HSE06 on r²SCAN+rVV10 geometries predicts that tetragonal (P42/nmc) ZrO$_{2}$:Sc with Sc at a cation-site fraction of 6.25% and compensating V_O at an O-site fraction of 1.56% (lattice-matched to the polar phase's (111) plane under +3% biaxial strain, own minimum-energy orientation, cation disorder from a single Zr$_{30}$Sc$_{2}$O$_{63}$ SQS) (remark: not checked against measurements; the tetragonal cell is distorted, and is tetragonal only on average) has a computed band gap (counting any defect levels) of 5.34 eV.

DFT-LDA predicts that monoclinic (P21/c) HfO2 with Sc on 12.5% of the cation sites and compensating vacancies on 3.12% of the O sites (stress-free, one quasi-random Hf28Sc4O62 cell) (remark: not checked against measurements) has a computed band gap (counting any defect levels) of 3.47 eV.

DFT-LDA predicts that wurtzite GaN ((0001) film at 0% biaxial strain) (remark: the same calculation in HSE06 missed its lab check) has a computed band gap of 2.13 eV.

HSE06 on r²SCAN+rVV10 geometries predicts that Hf$_{0.5}$Zr$_{0.5}$O$_{2}$:Y (Pca2₁, 6.25% cation-site substitution, 1.56% of O sites vacant for charge balance) ((111)-oriented film at +3% biaxial strain, single Hf$_{15}$Zr$_{15}$Y$_{2}$O$_{63}$ special quasirandom structure) (remark: not checked against measurements) has a computed band gap (counting any defect levels) of 4.99 eV.

HSE06 on r²SCAN+rVV10 geometries gives polar orthorhombic (Pca21) ZrO$_{2}$ with Ti on 12.5% of the cation sites ((111)-oriented film at -2% biaxial strain, single Zr$_{28}$Ti$_{4}$O$_{64}$ special quasirandom structure) (remark: not checked against measurements) a computed band gap (counting any defect levels) of 4.68 eV.

HSE06 on r²SCAN+rVV10 geometries gives a 4-layer stack of BN in Ab Ca Ac Ca stacking (site letters run upward through the stack, cations lowercase and anions uppercase) (remark: not checked against measurements) a computed band gap of 5.63 eV.

optB86b-vdW predicts that a bilayer of H-MoSTe (S-Mo-Te from the bottom) on MoSe2 in AbA BcB stacking (sites lettered from the bottom, anions in capitals, strained to a common lattice) (remark: not checked against measurements) has a computed band gap of 0.41 eV.

r²SCAN+rVV10 gives LaAlO$_{3}$ perovskite (I4/mcm phase, (001) film, biaxial strain of -1%) (remark: not checked against measurements) a computed band gap of 3.86 eV.